Computed values

## substitutional Cl at the O site in a-InGaZnO with In:Ga:Zn = 2:1:2, O site with Zn–O = 2.01 Å and In–O = 2.08, 2.19, 2.24 Å before defect formation
DD-PBE0 results
remark: a learned potential made the glass; not checked against measurements; one site in one model
Fermi level, counted upwards from the conduction band minimum, at which the ion takes two electrons and parts into a neutral O vacancy and a distant ion (charge +1): -0.22 eV

## tetragonal HfSiO4 (I4_1/amd, #141), N–P complex (N_O–P_Si), charge +1, spin 1/2, about Cs symmetry, nucleus: Hf with 7 O at 2.11 to 2.42 Å and 1 N at 2.32 Å, 2.32 Å from the atom with the most spin
DD-PBE0 on HSE06 geometries results
site spin magnetisation (Voronoi-cell integration): -0.010 electrons

## a-Al2O3 surface, F surface density 7.2 nm⁻², ligand transfer F* + SiHCl(CH3)2 → Cl* + SiHF(CH3)2, which hands Cl to a top Al atom (originally bonded to 2 O and 2 F), surface area of 1.11 nm² per cell
ωB97M-V//r²SCAN+rVV10 results
remark: not checked against measurements; one patch of a glass that a learned potential made; the surface is metastable, as it has a lower form
energy of the most stable bound configuration located relative to reactants at infinite separation: -1.30 eV
energy change from the most tightly bound state found to the separated products: 1.13 eV

## bare Rh(111), ordered monolayer of the phosphonic acid C11H23O3P (R-PO(OH)2 → RPO3H* + ½ H2, R = undec-10-enyl), 3.22 molecules per nm², 1 per cell
r²SCAN+rVV10 on rev-vdW-DF2 geometries results
remark: not checked against measurements
per-molecule reaction energy ΔE_r (from the uncoated surface and gaseous reactant, ΔE_r < 0 favorable): -2.55 eV
φ (uncoated substrate): 5.26 eV

## TiN/Al0.67Sc0.33N/TiN stack in short circuit ((0001)-oriented wurtzite film, Ti-terminated (111) electrodes), 8 cation planes thick, ordered alloy with zigzag chains of the rarer cation, rock-salt TiN strained to fit the film, abrupt single-domain model, with 1 N removed and 1 O added for each outermost cation at its top interface, polarized away from the top interface, at the interface that the polarization points away from
r²SCAN+rVV10 results
remark: not checked against measurements; the electrode is strained by up to 5.6%
N_contacts/A for Al(film)–Ti(electrode): 21.7 per nm²
minimum distance between Al in the film and Ti in the electrode: 2.89 Å
average Al(film)–Ti(electrode) contact distance: 2.98 Å

## cubic Cu (Fm-3m, #225), Mn-Mn pair (Mn on Cu's site), 108-site supercell, 3.55 Å apart on lattice sites 3.57 Å apart, 4 shared host neighbours, parallel moments
DFT (r2SCAN) results
remark: this method missed its lab check on indium's pairs in Cu and Ag
binding energy (positive for attraction): 0.040 eV

## HfS2 (P-3m1) with N on 5.56% of the S sites (1.7×10²¹ cm⁻³), bulk layered crystal, periodic array of neutral dopants, at the undoped r2SCAN+rVV10 lattice, no spin-orbit coupling
TASK on r²SCAN+rVV10 geometries results
remark: not checked against measurements
v_doped/v_undoped (band velocity at the Fermi surface, supercell folding corrected): 0.86
spectral weight of the unfolded band at the Fermi surface: 91 %
N-projected weight of the band at E_F: 2.1 %
replaced-atom character of the undoped band at the Fermi surface: 5.1 %

## Si(OEt)4 adsorbed on bare Cu2O(111), non-dissociative adsorption, θ = 0.81 nm⁻²
HSE06-D3//r²SCAN+rVV10 results
remark: not checked against measurements
adsorption energy, defined as E(adsorbate/surface) − E(surface) − E(free adsorbate): -2.61 eV

## m-ZrO2, N–Ti complex (N_O–Ti_Zr), charge +3, at a 3-fold site of O, C1 symmetry, local vibrational mode: the only one
DFT (r2SCAN) results
remark: its lab check passed, but had no case like this
isotopic shift in harmonic frequency on replacing the defect's ¹⁴N with ¹⁵N: -17.3 cm-1

## amorphous oxide of In and Zn in the atomic ratio 1:3, Zn atom (bonded to 4 O; 3.42 Å from the defect) at an O vacancy holding one H (charge -1; as H on metal; the missing O was bonded to 2 In and 2 Zn; nearest metals Zn at 1.9 Å, In at 1.9 Å, Zn at 2.1 Å, In at 2.4 Å and Zn at 2.7 Å)
DFT (r2SCAN) results
remark: such values missed their lab check; a learned potential made the glass; it may ionize in a larger cell; metals trap two of the electrons, and in HSE06 such forms are almost never as stable as charge +1
zinc-67 quadrupolar coupling C_Q: 16.7 MHz
EFG asymmetry parameter η: 0.60

## amorphous In-Ga oxide (In:Ga = 3:1), O atom (bonded to 3 In and 1 Ga; 3.42 Å from the defect) at an O vacancy (charge 0; the missing O was bonded to 4 In; nearest metals In at 1.8 Å, In at 2.0 Å, In at 2.4 Å, In at 2.6 Å and In at 3.3 Å)
LAK on r²SCAN geometries results
remark: such values missed their lab check; a learned potential made the glass; it may ionize in a larger cell; the sign means little, as η is near 1
¹⁷O quadrupolar coupling constant C_Q: 1.34 MHz

## monoclinic HfO2, substitutional Te on the O site, charge +2, on the O site with 3 Hf at 2.04 to 2.14 Å, atom: Te with 3 O at 2.17 to 2.78 Å and 8 Hf at 2.60 to 3.47 Å, part of the defect
DFT (r2SCAN) results
ground-state Bader charge of Te: 0.16 e